{"compound": "SrMgRh2Ge2", "space_group": "P4mm", "system": "neutral Rh vacancy, 24-atom cell", "method": "HSE03", "density of states within about 0.4 eV of the Fermi level [states/eV per atom]": 0.359}
{"compound": "Y4Ru3Rh", "space_group": "P4/mmm", "method": "PBEsol", "density of states within about 0.4 eV of the Fermi level [states/eV per atom]": 0.718}
{"compound": "Ag2CdSiSSe3", "space_group": "Cm", "method": "HSE06", "calculated widest gap near the Fermi level [eV]": 1.498, "calculated gap between filled and empty levels [eV]": 1.498}
{"compound": "CoSc(110) slab", "space_group": "Pm-3m, cubic", "system": "6.5 Å thick", "method": "r²SCAN+rVV10", "surface energy [J/m²]": 2.08}
{"compound": "N7Sc6Y", "space_group": "Immm, orthorhombic", "method": "PBEsol", "bulk modulus [GPa]": 205}
{"compound": "MgSn2(110) slab", "space_group": "C2/m, monoclinic", "system": "9.2 Å thick", "method": "r2SCAN", "work function [eV]": 3.86}
{"compound": "Heusler MgPd2Sb", "method": "HSE06", "density of states within about 0.2 eV of the Fermi level [states/eV per atom]": 0.252, "mean Fermi velocity [10⁵ m/s]": 10.23}
{"compound": "Al5Ni2Ti(100) slab", "space_group": "I4/mmm, tetragonal", "system": "3.9 Å thick", "method": "r²SCAN+rVV10", "density of states within about 0.2 eV of the Fermi level [states/eV per atom]": 0.803}